trigonal hafnium disulfide (P-3m1), 1T polytype, uniaxial tension along [10-10], all other stress components relaxed by r²SCAN+rVV10 (remark: not checked against measurements; approximate; only a few wavevectors were tested) → critical true stress σc (phonon instability occurs first) 14.4 GPa, tensile engineering strain at first instability 12.9 %
orthorhombic hafnium disilicide (Cmcm), C49 structure, axes c < a < b, in shear on (100) along [001], other stresses relaxed by r²SCAN (remark: not checked against measurements; approximate; only a few wavevectors were tested) → Cauchy stress at the first lattice instability (elastic type) 12.4 GPa, engineering shear strain γ at first instability 10.6 %
cubic hafnium nitride (Fm-3m), fully relaxed (110)[1-10] shear deformation by r²SCAN (remark: not checked against measurements; approximate; only a few wavevectors were tested) → critical true stress σc (phonon instability occurs first) 23.5 GPa, engineering shear strain γ at first instability 10.4 %